Computed values

A surface Ni atom (bonded to 6 Si, and to Ru of the adsorbate; 1.2 Å below the adsorbate-free surface's top heavy atom) beside intact adsorbed RuO4 on bare NiSi(010), in the setting Pnma, whose b is the shortest axis (coverage 0.89 per nm²) was studied in RPBE ΔSCF on r2SCAN+rVV10 geometries (remark: its lab check passed, but had no case like this; the thin slab distorts; the surface is metastable, as it has a lower form; partly dissociated, with a bond stretched by over 18%; its calibration, in a metal, may not carry over; at best metastable, as a reacted form is lower), where its Ni 2p3/2 core-level binding energy relative to EF (calibrated against one experimental peak) equals 853.16 eV.
Within RPBE ΔSCF on r2SCAN+rVV10 geometries, a surface Ni atom (bonded to 6 Al and 3 Ni, and to Cl of the adsorbate; 0.2 Å below the adsorbate-free surface's top heavy atom) beside reacted SOCl2 (split into OS (on Al and Ni) and 2 × Cl (on Al and Ni)) on clean NiAl(110) slab (θ = 1.08 nm⁻²) (remark: its lab check passed, but had no case like this; other products may be lower) is found to have a Ni 2p3/2 core-level binding energy relative to EF (calibrated against one experimental peak) of 852.47 eV and a Ni 2p3/2 CLS relative to the substrate component of -0.41 eV.